Calculated properties

HfO2 on (001) Si with a nitrided SiO2 IL, Hf atom (bonded to 4 O at 1.95 to 2.16 Å and 1 N at 2.04 Å; 0.4 Å into the amorphous HfO2 from the SiO2/HfO2 interface nearest the channel's lower face) in a stack
functional: PBEsol ΔSCF on HSE06 geometries
remark: atoms' shifts narrowly missed their lab check; one small model of the interface; a final state kept from drawing electrons into an empty level; the frozen core made Hf's shifts 21% too large in test molecules
Hf 4f BE shift (reference: mean peak position inside the amorphous HfO2 film): -0.52 eV
initial-state contribution to the Hf 4f core-level shift relative to the mean line inside the amorphous HfO2: -0.76 eV
final-state screening component of the Hf 4f XPS shift from the mean line in the bulk-like region of the amorphous HfO2: 0.24 eV

o-Hf0.5Zr0.5O2(100) on a-SiO2, Hf atom (bonded to 6 O at 1.99 to 2.31 Å; 5.5 Å from the defect's centre; 1.4 Å into the orthorhombic Hf0.5Zr0.5O2 from the interface) at an O vacancy with added 2 H (charge +4; 0.4 Å into the amorphous SiO2 from the interface) in a stack
functional: PBEsol ΔSCF on HSE06 geometries
remark: atoms' shifts narrowly missed their lab check; one small model of the interface; the alloy is an ordered stand-in; the passivant doesn't stay bonded at the defect; the frozen core made Hf's shifts 21% too large in test molecules
hafnium 4f binding-energy shift relative to the mean line inside defect-free orthorhombic Hf0.5Zr0.5O2: 0.78 eV
initial-state part of the Hf 4f shift relative to the mean line inside the orthorhombic Hf0.5Zr0.5O2 without the defect: 0.65 eV
final-state (screening) component of the Hf 4f binding-energy shift with respect to the mean peak position inside the orthorhombic Hf0.5Zr0.5O2 without the defect: 0.13 eV